DFT results

compound; space group; case; method; lowest ω_opt(Γ) (< 0 if imaginary) [cm⁻¹]
LaAuSO2; P21; under biaxial strain of -3.6% in the (001) plane, other dimensions fixed; PBEsol; 36.22